formula	case	theory	remark	result
N diffusion along the Σ19 (116)[1-10] symmetric tilt grain boundary in bcc Mo	-	DFT-PBEsol	the same calculation in r2SCAN missed its lab check	[1-10] diffusion activation energy, migration plus any defect formation 0.83 eV; [33-1] diffusion activation energy, migration plus any defect formation 2.65 eV; activation energy difference relative to bulk diffusion, along the easiest direction 0.03 eV; lowest grain-boundary diffusion activation energy relative to bulk, including the segregation energy -2.08 eV
Cl diffusion within the Σ5 symmetric tilt grain boundary with (210) boundary plane and [001] tilt axis in fcc Ir	-	RPBE	the same calculation in r2SCAN missed its lab check	[001] diffusion activation energy, migration plus any defect formation 2.02 eV; [1-20] diffusion activation energy, migration plus any defect formation 2.46 eV; activation energy difference relative to bulk diffusion, along the easiest direction -0.96 eV; lowest grain-boundary diffusion activation energy relative to bulk, including the segregation energy -2.96 eV
scandium interfacial diffusion at the coincidence-lattice interface of Ru(0001) against Ti-terminated TiN(111)	16:13 surface unit cells, twist angle 13.9°, in-plane strain in TiN of 0.3% and 0.3%	DFT-r2SCAN	this method missed its lab check; an idealized interface	[2-1-10] diffusion activation energy, migration plus any defect formation 3.99 eV; [01-10] diffusion activation energy, migration plus any defect formation 3.99 eV; activation energy difference relative to bulk diffusion, along the easiest direction -0.82 eV; lowest grain-boundary diffusion activation energy relative to bulk, including the segregation energy -1.16 eV
diffusive transport of germanium in the bulk of copper	-	RPBE	the same calculation in r2SCAN missed its lab check	activation energy for diffusion (including any defect formation energy) 1.52 eV
diffusive transport of oxygen in the bulk of aluminum	-	DFT-r2SCAN	this method missed its lab check	activation energy for diffusion (including any defect formation energy) 1.24 eV
niobium interfacial diffusion at the coincidence-lattice interface of Mo(110) against Ti-terminated TiN(111)	14:13 surface unit cells, twist angle 0.8°, in-plane strain in TiN of 0.2% and -2.7%	RPBE	the same calculation in r2SCAN missed its lab check; an idealized interface	[-111] diffusion activation energy, migration plus any defect formation 3.89 eV; [1-12] diffusion activation energy, migration plus any defect formation 3.89 eV; activation energy difference relative to bulk diffusion, along the easiest direction -0.10 eV; lowest grain-boundary diffusion activation energy relative to bulk, including the segregation energy -0.03 eV
S migration along the N-terminated Ir(111)/TiN(111) coincidence interface	16:13 surface unit cells, twist angle 13.9°, in-plane strain in TiN of 0.8% and 0.8%	DFT-r2SCAN	this method missed its lab check; an idealized interface	[-101] diffusion activation energy, migration plus any defect formation 1.36 eV; [1-21] diffusion activation energy, migration plus any defect formation 1.36 eV; activation energy difference relative to bulk diffusion, along the easiest direction -1.35 eV; lowest grain-boundary diffusion activation energy relative to bulk, including the segregation energy -3.94 eV
Cl diffusion in bulk W	-	DFT-PBEsol	the same calculation in r2SCAN missed its lab check	activation energy for diffusion (including any defect formation energy) 4.02 eV
Ta diffusion along the Σ7 (21-30)[0001] symmetric tilt grain boundary in hcp Ru	-	DFT-PBEsol	the same calculation in r2SCAN missed its lab check	[4-510] diffusion activation energy, migration plus any defect formation 4.37 eV
La diffusion along the Rh(111)/Al-terminated α-Al2O3(0001) coincidence interface	3:1 surface unit cells, twist angle 30°, in-plane strain in Al2O3 of -2.2% and -2.2%	RPBE	the same calculation in r2SCAN missed its lab check; an idealized interface; the cell's two interfaces act on each other across the thin layer	[-101] diffusion activation energy, migration plus any defect formation 2.41 eV; [1-21] diffusion activation energy, migration plus any defect formation 2.41 eV; activation energy difference relative to bulk diffusion, along the easiest direction -0.12 eV; lowest grain-boundary diffusion activation energy relative to bulk, including the segregation energy -3.23 eV
B transport along the coincidence interface of Cu(111) with β-Si3N4(0001)	9:1 surface unit cells, twist angle 0°, in-plane strain in Si3N4 of -0.3% and -0.3%	DFT-r2SCAN	this method missed its lab check; an idealized interface; a path might leave an antisite behind	[-101] diffusion activation energy, migration plus any defect formation 1.17 eV; [1-21] diffusion activation energy, migration plus any defect formation 1.17 eV; activation energy difference relative to bulk diffusion, along the easiest direction 0.21 eV; lowest grain-boundary diffusion activation energy relative to bulk, including the segregation energy -0.80 eV
Hf diffusion in the fcc Rh matrix, away from grain boundaries	-	RPBE	the same calculation in r2SCAN missed its lab check	activation energy for diffusion (including any defect formation energy) 3.28 eV